[r2SCAN] Ca₂Rh (space group C2/m): intraband plasma frequency = 3.35 eV, r.m.s. Fermi speed = 4.97 ×10⁵ m/s, figure of merit ρ_0λ = 22.4 ×10⁻¹⁶ Ω m², smallest principal plasma frequency = 2.54 eV, largest intraband plasma frequency = 4.23 eV, resistivity scaling figure of merit ρλ for the best axis = 14.5 ×10⁻¹⁶ Ω m²
[r2SCAN] Pd4AgGa (space group Cmmm): intraband plasma frequency = 5.45 eV, r.m.s. Fermi speed = 6.93 ×10⁵ m/s, figure of merit ρ_0λ = 12.3 ×10⁻¹⁶ Ω m², smallest principal plasma frequency = 4.67 eV, largest intraband plasma frequency = 5.97 eV, resistivity scaling figure of merit ρλ for the best axis = 10.4 ×10⁻¹⁶ Ω m²
[r2SCAN+rVV10] CsAgMnTe3 (space group P21/m): intraband plasma frequency = 1.52 eV, r.m.s. Fermi speed = 2.59 ×10⁵ m/s, figure of merit ρ_0λ = 65.0 ×10⁻¹⁶ Ω m², smallest principal plasma frequency = 0.52 eV, largest intraband plasma frequency = 2.23 eV, resistivity scaling figure of merit ρλ for the best axis = 33.4 ×10⁻¹⁶ Ω m²
[r2SCAN] LuPb₂ (space group I4/mmm): intraband plasma frequency = 6.95 eV, r.m.s. Fermi speed = 7.78 ×10⁵ m/s, figure of merit ρ_0λ = 8.27 ×10⁻¹⁶ Ω m², smallest principal plasma frequency = 6.25 eV, largest intraband plasma frequency = 7.27 eV, resistivity scaling figure of merit ρλ for the best axis = 7.64 ×10⁻¹⁶ Ω m²
[r2SCAN] SrPdIn₂ (space group Cmcm): intraband plasma frequency = 4.29 eV, r.m.s. Fermi speed = 6.47 ×10⁵ m/s, figure of merit ρ_0λ = 18.6 ×10⁻¹⁶ Ω m², smallest principal plasma frequency = 3.85 eV, largest intraband plasma frequency = 4.75 eV, resistivity scaling figure of merit ρλ for the best axis = 15.8 ×10⁻¹⁶ Ω m²
[r2SCAN] Co₂MnAl (space group P4/mmm): intraband plasma frequency = 3.35 eV, r.m.s. Fermi speed = 3.37 ×10⁵ m/s, figure of merit ρ_0λ = 15.9 ×10⁻¹⁶ Ω m², smallest principal plasma frequency = 3.22 eV, largest intraband plasma frequency = 3.41 eV, resistivity scaling figure of merit ρλ for the best axis = 15.9 ×10⁻¹⁶ Ω m²
[r2SCAN] Ba₂Pd₃Ag (space group R-3m): intraband plasma frequency = 3.44 eV, r.m.s. Fermi speed = 4.11 ×10⁵ m/s, figure of merit ρ_0λ = 18.5 ×10⁻¹⁶ Ω m², smallest principal plasma frequency = 3.32 eV, largest intraband plasma frequency = 3.67 eV, resistivity scaling figure of merit ρλ for the best axis = 17.3 ×10⁻¹⁶ Ω m²
[r2SCAN] MgTiZnIn (space group Pmmm): intraband plasma frequency = 3.33 eV, r.m.s. Fermi speed = 5.01 ×10⁵ m/s, figure of merit ρ_0λ = 24.3 ×10⁻¹⁶ Ω m², smallest principal plasma frequency = 2.64 eV, largest intraband plasma frequency = 3.67 eV, resistivity scaling figure of merit ρλ for the best axis = 18.9 ×10⁻¹⁶ Ω m²
[r2SCAN] B2 LaTl: intraband plasma frequency = 3.57 eV, r.m.s. Fermi speed = 4.59 ×10⁵ m/s, figure of merit ρ_0λ = 24.4 ×10⁻¹⁶ Ω m²
[r2SCAN] Nb₂AuGa (space group P4/mmm): intraband plasma frequency = 5.21 eV, r.m.s. Fermi speed = 5.34 ×10⁵ m/s, figure of merit ρ_0λ = 10.3 ×10⁻¹⁶ Ω m², smallest principal plasma frequency = 4.32 eV, largest intraband plasma frequency = 5.60 eV, resistivity scaling figure of merit ρλ for the best axis = 8.80 ×10⁻¹⁶ Ω m²
[r2SCAN] MgZrHg2 (space group P4/mmm): intraband plasma frequency = 5.48 eV, r.m.s. Fermi speed = 6.75 ×10⁵ m/s, figure of merit ρ_0λ = 11.6 ×10⁻¹⁶ Ω m², smallest principal plasma frequency = 4.88 eV, largest intraband plasma frequency = 5.75 eV, resistivity scaling figure of merit ρλ for the best axis = 10.3 ×10⁻¹⁶ Ω m²
[r2SCAN] Sr₂RhGa₃ (space group P6₃/mmc): intraband plasma frequency = 3.80 eV, r.m.s. Fermi speed = 5.19 ×10⁵ m/s, figure of merit ρ_0λ = 18.3 ×10⁻¹⁶ Ω m², smallest principal plasma frequency = 3.10 eV, largest intraband plasma frequency = 4.10 eV, resistivity scaling figure of merit ρλ for the best axis = 15.8 ×10⁻¹⁶ Ω m²
[r2SCAN] Ag₄Al₃ (space group P-1): intraband plasma frequency = 6.54 eV, r.m.s. Fermi speed = 11.0 ×10⁵ m/s, figure of merit ρ_0λ = 13.2 ×10⁻¹⁶ Ω m², smallest principal plasma frequency = 5.97 eV, largest intraband plasma frequency = 7.15 eV, resistivity scaling figure of merit ρλ for the best axis = 11.2 ×10⁻¹⁶ Ω m²
[r2SCAN] V4Cr3Ni (space group Pmmm): intraband plasma frequency = 4.32 eV, r.m.s. Fermi speed = 3.71 ×10⁵ m/s, figure of merit ρ_0λ = 11.0 ×10⁻¹⁶ Ω m², smallest principal plasma frequency = 3.91 eV, largest intraband plasma frequency = 4.88 eV, resistivity scaling figure of merit ρλ for the best axis = 8.08 ×10⁻¹⁶ Ω m²
[r2SCAN] ScCo (space group Pm-3m): intraband plasma frequency = 3.52 eV, r.m.s. Fermi speed = 5.12 ×10⁵ m/s, figure of merit ρ_0λ = 20.7 ×10⁻¹⁶ Ω m²
[r2SCAN] Zr₂Al₄C₅ (space group R-3m): intraband plasma frequency = 2.32 eV, r.m.s. Fermi speed = 3.71 ×10⁵ m/s, figure of merit ρ_0λ = 40.1 ×10⁻¹⁶ Ω m², smallest principal plasma frequency = 1.06 eV, largest intraband plasma frequency = 2.74 eV, resistivity scaling figure of merit ρλ for the best axis = 30.2 ×10⁻¹⁶ Ω m²
[r2SCAN] CaNbO₃ (space group R3c): intraband plasma frequency = 4.12 eV, r.m.s. Fermi speed = 5.03 ×10⁵ m/s, figure of merit ρ_0λ = 14.8 ×10⁻¹⁶ Ω m², smallest principal plasma frequency = 4.06 eV, largest intraband plasma frequency = 4.22 eV, resistivity scaling figure of merit ρλ for the best axis = 14.1 ×10⁻¹⁶ Ω m²
[r2SCAN] BaLaAg3 (space group Cmcm): intraband plasma frequency = 2.57 eV, r.m.s. Fermi speed = 3.43 ×10⁵ m/s, figure of merit ρ_0λ = 28.8 ×10⁻¹⁶ Ω m², smallest principal plasma frequency = 1.86 eV, largest intraband plasma frequency = 3.17 eV, resistivity scaling figure of merit ρλ for the best axis = 19.8 ×10⁻¹⁶ Ω m²
[r2SCAN] SmZnTl (space group P6₃/mmc): intraband plasma frequency = 3.18 eV, r.m.s. Fermi speed = 4.37 ×10⁵ m/s, figure of merit ρ_0λ = 26.2 ×10⁻¹⁶ Ω m², smallest principal plasma frequency = 2.10 eV, largest intraband plasma frequency = 3.60 eV, resistivity scaling figure of merit ρλ for the best axis = 21.5 ×10⁻¹⁶ Ω m²
[r2SCAN+rVV10] LaZnSb (space group P3m1): intraband plasma frequency = 0.70 eV, r.m.s. Fermi speed = 4.53 ×10⁵ m/s, figure of merit ρ_0λ = 513 ×10⁻¹⁶ Ω m², smallest principal plasma frequency = 0.36 eV, largest intraband plasma frequency = 0.82 eV, resistivity scaling figure of merit ρλ for the best axis = 390 ×10⁻¹⁶ Ω m²
[r2SCAN] Ni₁₅ZnGe₄ (space group P4/mmm): intraband plasma frequency = 2.10 eV, r.m.s. Fermi speed = 1.83 ×10⁵ m/s, figure of merit ρ_0λ = 25.0 ×10⁻¹⁶ Ω m², smallest principal plasma frequency = 1.65 eV, largest intraband plasma frequency = 2.30 eV, resistivity scaling figure of merit ρλ for the best axis = 20.6 ×10⁻¹⁶ Ω m²
[r2SCAN] Ag3SiS4 (space group I-42m): intraband plasma frequency = 2.00 eV, r.m.s. Fermi speed = 1.83 ×10⁵ m/s, figure of merit ρ_0λ = 23.8 ×10⁻¹⁶ Ω m², smallest principal plasma frequency = 1.54 eV, largest intraband plasma frequency = 2.19 eV, resistivity scaling figure of merit ρλ for the best axis = 20.3 ×10⁻¹⁶ Ω m²
[r2SCAN] Fe₄NiPt₅ (space group P4/mmm): intraband plasma frequency = 6.48 eV, r.m.s. Fermi speed = 5.26 ×10⁵ m/s, figure of merit ρ_0λ = 8.02 ×10⁻¹⁶ Ω m², smallest principal plasma frequency = 5.53 eV, largest intraband plasma frequency = 6.91 eV, resistivity scaling figure of merit ρλ for the best axis = 6.38 ×10⁻¹⁶ Ω m²
[r2SCAN] VMo5Al2 (space group P-4m2): intraband plasma frequency = 3.19 eV, r.m.s. Fermi speed = 4.41 ×10⁵ m/s, figure of merit ρ_0λ = 22.0 ×10⁻¹⁶ Ω m², smallest principal plasma frequency = 3.11 eV, largest intraband plasma frequency = 3.22 eV, resistivity scaling figure of merit ρλ for the best axis = 21.5 ×10⁻¹⁶ Ω m²